| Formula | Space group | Theory | Result |
|---|---|---|---|
| ScPd5Zn4 | #123 | DFT-r2SCAN | CIE L* 78; a* value 4; CIELAB b* (+ yellow, − blue) 8; C*ab 9 |
| KLuPo2 | #194 | r2SCAN+rVV10 | enthalpy of formation -1.27 eV per atom |
| A15 Nb3Pb | #223 | DFT-r2SCAN | unscreened free-electron (Drude) plasma energy 3.44 eV; lowest volume plasmon energy Ep 19.20 eV; negative of the ratio of the real to the imaginary part of the permittivity at 633 nm 0.00; αs (opaque sample) 41 %; visible light transmittance of a 10 nm film 18 %; average interband contribution to Im(ε) in the 800–2500 nm range 42 |
| Ba3WN4 | #61 | DFT-r2SCAN | bandgap pressure coefficient αP 13.4 meV/GPa; calculated slope of Eg versus the natural logarithm of volume -0.64 eV; calculated direct band gap deformation potential ∂Eg,dir/∂ln V -0.70 eV; bulk modulus of elasticity 47.5 GPa |
| Li3TlZn4F12 | #204 | DFT-r2SCAN | conduction-band density-of-states effective mass 3.3 m_e; electron effective density of states (Nc) at 300 K 1.5e+20 cm^-3; energy separation between the two lowest conduction bands 1.76 eV; hole effective mass 3.3 m_e; hole DOS effective mass 4.7 m_e; effective density of states in the valence band at 300 K 2.5e+20 cm^-3 |
| Gd3Si2S8Br | #15 | DFT-r2SCAN | magnetic moment 0.00 μB per atom |
| YbCu2 | #194 | DFT-r2SCAN | unscreened free-electron (Drude) plasma energy 2.74 eV; lowest principal unscreened plasma frequency 2.57 eV; lowest volume plasmon energy Ep 10.60 eV; negative of the ratio of the real to the imaginary part of the permittivity at 633 nm 0.74; αs (opaque sample) 32 %; visible light transmittance of a 10 nm film 31 % |
| dysprosium sesquisulfide | #62 | r2SCAN shifted to the HSE06 gap | refractive index at 589 nm for light polarized along a 2.92; nb(589 nm) 2.91; refractive index for 589 nm light polarised parallel to the c-axis 3.02 |